First-principles data

[PBEsol (partly with r2SCAN force constants) + T-matrix and Boltzmann transport] beta-silicon nitride, Li in an interstitial position, charge +1, no free-carrier scattering, 1e20 defects/cm³ (remark: the same calculation in r2SCAN missed its lab check on dopants that give free carriers; the defect's scattering is probably a little low; this method makes the pure crystal's conductivity far too high; rough, as an atom is too loosely held to be harmonic): mean inverse phonon lifetime at 2 THz from defect-induced force-constant changes alone = 0.15 ns⁻¹, mean inverse phonon lifetime at 3 THz from defect-induced force-constant changes alone = 0.85 ns⁻¹, mean inverse phonon lifetime at 4 THz from defect-induced force-constant changes alone = 1.5 ns⁻¹, mean inverse phonon lifetime at 6 THz from defect-induced force-constant changes alone = 18 ns⁻¹, mean inverse phonon lifetime at 8 THz from defect-induced force-constant changes alone = 28 ns⁻¹, mean inverse phonon lifetime at 12 THz from defect-induced force-constant changes alone = 29 ns⁻¹
[HSE06 (partly with r2SCAN force constants) + T-matrix and Boltzmann transport] alpha-aluminum oxide (R-3c), W substituting for Al, charge +3, no free-carrier scattering, 1e20 defects/cm³ (remark: the same calculation in r2SCAN missed its lab check on dopants that give free carriers; the defect's scattering is probably a little low): mean inverse phonon lifetime at 2 THz from defect-induced force-constant changes alone = 1.5 ns⁻¹, mean inverse phonon lifetime at 3 THz from defect-induced force-constant changes alone = 8.8 ns⁻¹, mean inverse phonon lifetime at 4 THz from defect-induced force-constant changes alone = 37 ns⁻¹, mean inverse phonon lifetime at 6 THz from defect-induced force-constant changes alone = 230 ns⁻¹, mean inverse phonon lifetime at 8 THz from defect-induced force-constant changes alone = 210 ns⁻¹, mean inverse phonon lifetime at 12 THz from defect-induced force-constant changes alone = 200 ns⁻¹
[PBEsol (partly with r2SCAN force constants) + T-matrix and Boltzmann transport] aluminum nitride (AlN), P substituting for Al, neutral, 1e20 defects/cm³ (remark: the same calculation in r2SCAN missed its lab check): mean inverse phonon lifetime at 2 THz from defect-induced force-constant changes alone = 4.2 ns⁻¹, mean inverse phonon lifetime at 3 THz from defect-induced force-constant changes alone = 49 ns⁻¹, mean inverse phonon lifetime at 4 THz from defect-induced force-constant changes alone = 300 ns⁻¹, mean inverse phonon lifetime at 6 THz from defect-induced force-constant changes alone = 92 ns⁻¹, mean inverse phonon lifetime at 8 THz from defect-induced force-constant changes alone = 120 ns⁻¹, mean inverse phonon lifetime at 12 THz from defect-induced force-constant changes alone = 120 ns⁻¹
[r2SCAN + T-matrix and Boltzmann transport] c-indium(III) oxide, Ag substituting for In, C2-symmetric In site, neutral, 1e20 defects/cm³ (remark: this method missed its lab check; the change in the bonds probably reaches beyond the atoms calculated): mean inverse phonon lifetime at 0.5 THz from defect-induced force-constant changes alone = 0.015 ns⁻¹, mean inverse phonon lifetime at 1 THz from defect-induced force-constant changes alone = 0.21 ns⁻¹, mean inverse phonon lifetime at 1.5 THz from defect-induced force-constant changes alone = 1.1 ns⁻¹, mean inverse phonon lifetime at 2 THz from defect-induced force-constant changes alone = 4.0 ns⁻¹, mean inverse phonon lifetime at 3 THz from defect-induced force-constant changes alone = 19 ns⁻¹, mean inverse phonon lifetime at 4 THz from defect-induced force-constant changes alone = 30 ns⁻¹
[r2SCAN + T-matrix and Boltzmann transport] rutile tin dioxide, H substituting for O, charge +1, no free-carrier scattering, 1e20 defects/cm³ (remark: this method missed its lab check on dopants that give free carriers; the defect's scattering is probably a little low; rough, as a distortion around the defect is nearly unstable): mean inverse phonon lifetime at 1.5 THz from defect-induced force-constant changes alone = 16 ns⁻¹, mean inverse phonon lifetime at 2 THz from defect-induced force-constant changes alone = 150 ns⁻¹, mean inverse phonon lifetime at 3 THz from defect-induced force-constant changes alone = 66 ns⁻¹, mean inverse phonon lifetime at 4 THz from defect-induced force-constant changes alone = 42 ns⁻¹, mean inverse phonon lifetime at 6 THz from defect-induced force-constant changes alone = 70 ns⁻¹, mean inverse phonon lifetime at 8 THz from defect-induced force-constant changes alone = 49 ns⁻¹
[r2SCAN + T-matrix and Boltzmann transport] 3C-SiC (F-43m), Mg on Si's site, charge -2, no free-carrier scattering, 1e20 defects/cm³ (remark: this method missed its lab check on dopants that give free carriers; the defect's scattering is probably a little low): mean inverse phonon lifetime at 2 THz from defect-induced force-constant changes alone = 0.063 ns⁻¹, mean inverse phonon lifetime at 3 THz from defect-induced force-constant changes alone = 0.32 ns⁻¹, mean inverse phonon lifetime at 4 THz from defect-induced force-constant changes alone = 1.2 ns⁻¹, mean inverse phonon lifetime at 6 THz from defect-induced force-constant changes alone = 18 ns⁻¹, mean inverse phonon lifetime at 8 THz from defect-induced force-constant changes alone = 130 ns⁻¹, mean inverse phonon lifetime at 12 THz from defect-induced force-constant changes alone = 62 ns⁻¹
[r2SCAN + T-matrix and Boltzmann transport] zinc-blende AlAs (F-43m), interstitial H, charge -1, no free-carrier scattering, 1e20 defects/cm³ (remark: this method missed its lab check on dopants that give free carriers; the defect's scattering is probably a little low): mean inverse phonon lifetime at 0.5 THz from defect-induced force-constant changes alone = 0.013 ns⁻¹, mean inverse phonon lifetime at 1 THz from defect-induced force-constant changes alone = 0.24 ns⁻¹, mean inverse phonon lifetime at 1.5 THz from defect-induced force-constant changes alone = 1.7 ns⁻¹, mean inverse phonon lifetime at 2 THz from defect-induced force-constant changes alone = 15 ns⁻¹, mean inverse phonon lifetime at 3 THz from defect-induced force-constant changes alone = 71 ns⁻¹, mean inverse phonon lifetime at 4 THz from defect-induced force-constant changes alone = 46 ns⁻¹
[r2SCAN + T-matrix and Boltzmann transport] BN (F-43m), interstitial Ni, neutral, 1e20 defects/cm³ (remark: this method missed its lab check; rough, as a distortion around the defect is nearly unstable): mean inverse phonon lifetime at 3 THz from defect-induced force-constant changes alone = 28 ns⁻¹, mean inverse phonon lifetime at 4 THz from defect-induced force-constant changes alone = 400 ns⁻¹, mean inverse phonon lifetime at 6 THz from defect-induced force-constant changes alone = 160 ns⁻¹, mean inverse phonon lifetime at 8 THz from defect-induced force-constant changes alone = 260 ns⁻¹, mean inverse phonon lifetime at 12 THz from defect-induced force-constant changes alone = 190 ns⁻¹, mean inverse phonon lifetime at 16 THz from defect-induced force-constant changes alone = 160 ns⁻¹
[HSE06 (partly with r2SCAN force constants) + T-matrix and Boltzmann transport] carbon (C) (Fd-3m), substitutional Zr, neutral, 1e20 defects/cm³ (remark: the same calculation in r2SCAN missed its lab check; from a small supercell, whose images affect the defect strongly): mean inverse phonon lifetime at 4 THz from defect-induced force-constant changes alone = 0.46 ns⁻¹, mean inverse phonon lifetime at 6 THz from defect-induced force-constant changes alone = 2.5 ns⁻¹, mean inverse phonon lifetime at 8 THz from defect-induced force-constant changes alone = 9.1 ns⁻¹, mean inverse phonon lifetime at 12 THz from defect-induced force-constant changes alone = 130 ns⁻¹, mean inverse phonon lifetime at 16 THz from defect-induced force-constant changes alone = 200 ns⁻¹, mean inverse phonon lifetime at 24 THz from defect-induced force-constant changes alone = 140 ns⁻¹
[HSE06 (partly with r2SCAN force constants) + T-matrix and Boltzmann transport] gallium antimonide (GaSb), Ge substituting for Sb, charge -1, no free-carrier scattering, 1e20 defects/cm³ (remark: the same calculation in r2SCAN missed its lab check on dopants that give free carriers; the defect's scattering is probably a little low): mean inverse phonon lifetime at 0.5 THz from defect-induced force-constant changes alone = 0.00080 ns⁻¹, mean inverse phonon lifetime at 1 THz from defect-induced force-constant changes alone = 0.036 ns⁻¹, mean inverse phonon lifetime at 1.5 THz from defect-induced force-constant changes alone = 1.9 ns⁻¹, mean inverse phonon lifetime at 2 THz from defect-induced force-constant changes alone = 5.4 ns⁻¹, mean inverse phonon lifetime at 3 THz from defect-induced force-constant changes alone = 0.62 ns⁻¹
[HSE06 (partly with r2SCAN force constants) + T-matrix and Boltzmann transport] zinc-blende GeSi (F-43m), Ga on Ge's site, ordered model, charge -1, no free-carrier scattering, 1e20 defects/cm³ (remark: the same calculation in r2SCAN missed its lab check on dopants that give free carriers; the real, disordered material conducts heat much less well): mean inverse phonon lifetime at 0.5 THz from defect-induced force-constant changes alone = 0.0011 ns⁻¹, mean inverse phonon lifetime at 1 THz from defect-induced force-constant changes alone = 0.017 ns⁻¹, mean inverse phonon lifetime at 1.5 THz from defect-induced force-constant changes alone = 0.089 ns⁻¹, mean inverse phonon lifetime at 2 THz from defect-induced force-constant changes alone = 0.41 ns⁻¹, mean inverse phonon lifetime at 3 THz from defect-induced force-constant changes alone = 13 ns⁻¹, mean inverse phonon lifetime at 4 THz from defect-induced force-constant changes alone = 11 ns⁻¹
[r2SCAN + T-matrix and Boltzmann transport] monoclinic gallium(III) oxide, Sb substituting for Ga, octahedral Ga site, neutral, 1e20 defects/cm³ (remark: this method missed its lab check): mean inverse phonon lifetime at 1.5 THz from defect-induced force-constant changes alone = 39 ns⁻¹, mean inverse phonon lifetime at 2 THz from defect-induced force-constant changes alone = 72 ns⁻¹, mean inverse phonon lifetime at 3 THz from defect-induced force-constant changes alone = 59 ns⁻¹, mean inverse phonon lifetime at 4 THz from defect-induced force-constant changes alone = 78 ns⁻¹, mean inverse phonon lifetime at 6 THz from defect-induced force-constant changes alone = 64 ns⁻¹